Computed values

HSE gives Al migration by the vacancy mechanism in MgO [Fm-3m] (rock-salt, on Mg's site, paired with a vacancy of Mg, charge -1) an Em (3D) of 2.18 eV and an energy of the highest saddle point for an impurity jump of 2.18 eV.

r²SCAN gives Ti-vacancy-assisted migration of Ti-site Sc in anatase titanium dioxide (q = -5) (remark: The guest and the vacancy have formal charges of one sign, so they may repel, and be kept together only by the definition) a migration barrier in the (1 0 -1) plane of 2.34 eV, an energy of the highest saddle point for an impurity jump of 2.34 eV and a 3D migration energy Em (upper bound) of 2.44 eV.